Computed values

Formula; Symmetry; Case; Method; Remark; top zone-centre optical mode [1/cm]
Ag2ZrCl6; R-3, No. 148; +1% biaxial strain parallel to (0001); HSE06+D3(BJ); without LO-TO splitting; 332
FeNi4; Immm, No. 71; +1.5% biaxial strain parallel to (100); GGA-PBEsol; without LO-TO splitting; 265